| crystal | case | method | remark | result |
|---|---|---|---|---|
| fully strained Si0.5Ge0.5 on Si(001) | Ge atom (bonded to 3 Si at 2.42 to 2.49 Å; 2.0 Å from the defect's centre; 0.8 Å into the Si0.5Ge0.5 from the interface) at a Si vacancy (charge -1; spin moment 1 μB; 2.1 Å into the Si0.5Ge0.5 from the interface) in a stack | PBEsol ΔSCF on HSE06 geometries | atoms' shifts narrowly missed their lab check; one small model of the interface; the mean of any spin-split line | Ge 2p core-level shift (CLS) from the mean binding energy inside the Si0.5Ge0.5 in the absence of the defect -0.79 eV |
| relaxed-Si0.25Ge0.75(001)/SiO2 heterostructure | Ge atom (bonded to 1 Si at 2.40 Å and 2 Ge at 2.52 to 2.54 Å; 0.0 Å from the defect's centre; 0.3 Å into the Si0.25Ge0.75 from the interface) at a Ge dangling bond (backed by two Ge and one Si) (charge -1; 0.3 Å into the Si0.25Ge0.75 from the interface) in a stack | HSE06 ΔSCF | atoms' shifts narrowly missed their lab check; one small model of the interface; the alloy is an ordered stand-in | Ge 2p core-level shift (CLS) from the mean binding energy inside the Si0.25Ge0.75 in the absence of the defect -1.19 eV |
| wurtzite AlN | defect pair of germanium incorporated on the aluminum sublattice and lithium incorporated on the aluminum sublattice, charge -1, atom: Ge with 4 N at 1.82 to 1.90 Å, part of the defect | HSE06 ΔSCF on r2SCAN geometries | such values missed their lab check | ΔE_B(Ge 2p) relative to Ge_Al (q = +1) -1.18 eV |